hybrid DFT (HSE06) predicts that a (1 0 0) slab of strontium lanthanum silicide (SrLaSi₄) [I-4m2, tetragonal] (4.4 Å thick layer) (remark: doubtful: it includes the strain energy of another functional's geometry) has a surface energy of 1.01 J/m2. PET-OMAD-S (machine-learned potential) gives a (0 0 1) slab of TiW₂ intermetallic [I4/mmm, tetragonal] (19.0 Å thick layer) a surface energy of 4.45 J/m2. MACE-MPA-0 (machine-learned potential) gives the (010) surface of LaCoC2 [Cc] (10.8 Å film) a surface energy of 1.29 J/m2. PBEsol+D3(BJ) gives the (001) surface of LiBeN [P21/c] (7.1 Å film) (remark: doubtful: it includes the strain energy of another functional's geometry) a surface energy of 3.09 J/m2. r2SCAN+rVV10 predicts that a (1 0 1) slab of zirconium niobium nitride (ZrNbN) [P4/nmm, tetragonal] (9.1 Å thick layer) has a surface energy of 2.90 J/m2. DFT (PBEsol) predicts that a (1 1 0) slab of Hf₃Ru₂Ni intermetallic [P4/mmm, tetragonal] (9.0 Å thick layer) has a surface energy of 2.17 J/m2. HISS predicts that orthorhombic TiLaO₃ (1 0 0) (8.4 Å thick layer) (remark: doubtful: it includes the strain energy of another functional's geometry) has a surface energy of 1.09 J/m2. DFT (r2SCAN) gives VGeO₄ (1 1 0) [I4₁md, tetragonal] (8.9 Å thick layer) a surface energy of 1.14 J/m2. r2SCAN+SOC gives the (100) surface of MgLaIrGe2 [I-4m2] (6.2 Å film) (remark: doubtful: it includes the strain energy of another functional's geometry) a surface energy of 1.39 J/m2. DFT (PBEsol) gives a (0 0 1) slab of Ta₄Nb intermetallic [I4/m, tetragonal] (9.8 Å thick layer) a surface energy of 2.73 J/m2. hybrid DFT (HSE06) gives a (1 0 0) slab of magnesium silicide (Mg₃Si₂) [P4₃2₁2, tetragonal] (5.2 Å thick layer) (remark: doubtful: it includes the strain energy of another functional's geometry) a surface energy of 0.74 J/m2. DFT (PBEsol) predicts that a (1 0 0) slab of NbCo₃ intermetallic [Pmmn, orthorhombic] (8.2 Å thick layer) has a surface energy of 2.67 J/m2.